DFT results

| Formula | System | Theory | Remark | ²⁹Si a<sub>iso</sub> [MHz] | Anisotropic HF interaction constant b for ²⁹Si (defined by A∥ = a + 2b) [MHz] |
|---|---|---|---|---|---|
| 4H-SiC | Be<sub>Si</sub>–Al<sub>Si</sub> center, 4H polytype, charge 0, spin 1/2, on the hexagonal site of Si and the quasi-cubic site of Si, about Cs symmetry, nucleus: Si with 4 C at 1.87 to 1.90 Å, 1.87 Å from the atom with the most spin, mean of 2 alike, the lower in isotropic coupling's size of 2 such | HSE06 hybrid DFT | the ground state is unsure; may be spin-contaminated; the isotropic part lacks core polarization | 18.3 | -1.61 |